Simulation summary

Within DFT (r2SCAN), the coincidence interface of Al(111) with N-terminated TiN(111) (surface cell ratio 13:12, misorientation 16.1°, ε1 = -1.7% and ε2 = -1.7% in TiN) (remark: an idealized interface; the clean interface may be only metastable) is found to have a lowest formation energy of an interfacial Al vacancy (against bulk Al) of 0.26 eV and a lowest formation energy of an interfacial Al interstitial (against bulk Al) of 2.78 eV.